Crystal	Case	Theory	Remark	Co 2p3/2 binding energy (referenced to the Fermi level, calibrated to one measured line) [eV]
bare Co(0001)	surface Co atom (bonded to 9 Co, and to N of the adsorbate; 0.2 Å above the adsorbate-free surface's top heavy atom) beside reacted SiMe3(NHSiMe3) (split into C5H16NSi2 (on Co) and CH3 (on Co)), coverage 0.68 per nm²	RPBE ΔSCF on r2SCAN+rVV10 geometries	its lab check passed, but had no case like this; its calibration, in a metal, may not carry over; other products may be lower; about the mean of a spin-split line	778.16